Rb3PmTb2Te6 in C2/m; r2SCAN+rVV10; nearest neighbours (Tb–Te): 3.11 Å; nearest neighbours (Pm–Te): 3.16 Å; nearest neighbours (Rb–Te): 3.59 Å
TiVPtZn in F-43m; r²SCAN; nearest neighbours (Ti–Pt): 2.67 Å; nearest neighbours (Ti–V): 2.67 Å; nearest neighbours (V–Zn): 2.67 Å
In3O4F in Cc; r²SCAN; nearest neighbours (In–O): 2.04 Å; nearest neighbours (In–F): 2.16 Å
FrGdZnPo3 in Cmcm; r2SCAN+rVV10; nearest neighbours (Zn–Po): 2.73 Å; nearest neighbours (Gd–Po): 3.16 Å; nearest neighbours (Fr–Po): 3.94 Å
Ca3MoN4 in Pnma; r²SCAN; nearest neighbours (Mo–N): 1.85 Å; nearest neighbours (Ca–N): 2.41 Å
Ba2Ag3Ge in Pmm2; r²SCAN; nearest neighbours (Ag–Ge): 2.60 Å; nearest neighbours (Ag–Ag): 2.80 Å; nearest neighbours (Ba–Ag): 3.41 Å; nearest neighbours (Ba–Ge): 3.42 Å
Na4Np3PuS8 in R-3m; r²SCAN; nearest neighbours (Np–S): 2.82 Å; nearest neighbours (Pu–S): 2.82 Å; nearest neighbours (Na–S): 2.95 Å
MoGeAs in C2/m; r²SCAN; nearest neighbours (As–As): 2.44 Å; nearest neighbours (Mo–As): 2.54 Å; nearest neighbours (Mo–Ge): 2.68 Å